Simulation summary

Within r²SCAN+rVV10, a surface W atom (bonded to 10 W, and to 2 C of the adsorbate; 0.1 Å above the adsorbate-free surface's top heavy atom) beside intact adsorbed ZrCp(NMe2)3 on bare (110)-oriented tungsten surface (coverage 0.88 per nm²) (remark: partly dissociated, with a bond stretched by over 18%) is found to have a shortest W–W bond length of 2.76 Å, a longest W–W bond length of 3.22 Å, a smallest r(W–C) to the adsorbed species of 2.29 Å and a largest W(surface)–C(adsorbate) bond distance of 2.60 Å.